unsupported (110) slab of rutile TiO₂ (space group P42/mnm) containing 4 cation layers, 2×1 slab, coverage of 4 H₂O per 38 Å² on each face by r2SCAN+rVV10 (remark: not checked against measurements; these methods wrongly put other TiO2 phases below rutile) → energy relative to the bulk rutile (P42/mnm) phase and free H2O at 0 K -210.6 meV per cation